Calculations on an excess boron atom in a-Ru50Ta50 (in one cell, at the highest saddle of the easiest endless path, with nearby atoms Ru 1.97, Ru 2.00, Ru 2.00, Ta 2.25, Ru 2.51 Å away) with r2SCAN (remark: a learned potential made the glass) yield an ωim of B in the fixed host, lowest of three modes of 265 1/cm, a median of the three boron vibration frequencies in the frozen-host approximation of 694 1/cm and a frequency of the highest of three localized B vibrations with the host held fixed of 786 1/cm.